* Ba6IrAu (space group R3): r²SCAN bulk modulus K 11 GPa
* CuLa2SbSe5 (space group Pnma, no. 62): r2SCAN, of the electrons alone, at long wavelengths index of refraction 3.590, Δn 0.332